DFT results

formula & space group & functional & electronic DOS in a window of about ±0.2 eV centered on the Fermi energy [states/eV per atom] & spin polarisation near the Fermi level [%] & maximum site-projected spin moment [Bohr magnetons] \\
\hline
ReS2Se2V & No. 156 & PBE+D3(BJ) & 0.899 & -10.71 & 0.270 \\